First-principles data

Sr4Ca3Zn (No. 123); r²SCAN; atomic volume 44.1 A^3/atom
Ag5BiSe6 (No. 12); r²SCAN; L* value 65; color coordinate a* 12; b* value -2; chroma in the CIE L*a*b* colour space 12
Ti6OS2 (No. 12); r²SCAN; ΔEf -1.41 eV per atom
LiCaRuF6 (No. 163); r²SCAN; electron density-of-states effective mass 24 m₀; Nc at 300 K 2.9e+21 cm⁻³; E(next same-spin CB) − E(lowest CB) 0.00 eV; energy offset to the CBM of the other spin channel 1.57 eV; mh* 37 m₀; valence-band density-of-states effective mass 17 m₀